Computed values

Q: What does r2SCAN+rVV10 give for a substrate-free HfO2 film with a thickness of 6 cation layers, cut parallel to the (101) plane of the polar Pca21 crystal (P_s along c, 1 × (OH⁻ on the + face, H⁺ on the − face) adsorbed per cell of area 36 Å²) (remark: not checked against measurements)?
A: The cation sublattice layer spacing L1–L2 (L1 at the positive face of the polarization P) is 1.633 angstrom, the cation sublattice layer spacing L2–L3 (L1 at the positive face of the polarization P) is 1.850 angstrom, the cation sublattice layer spacing L3–L4 (L1 at the positive face of the polarization P) is 1.796 angstrom, the cation sublattice layer spacing L4–L5 (L1 at the positive face of the polarization P) is 1.910 angstrom and the cation sublattice layer spacing L5–L6 (L1 at the positive face of the polarization P) is 1.608 angstrom.